Calculated properties

Crystal	System	Functional	Remark	E_mix (reference: CdPO3 and CdAsO3 sheets of the same type) [meV atom⁻¹]
Cd2AsPO6	2D sheet	PET-OMat-S+D3(BJ) (machine-learned potential)	doubtful: the cell and its end members may not have kept one structure	2.913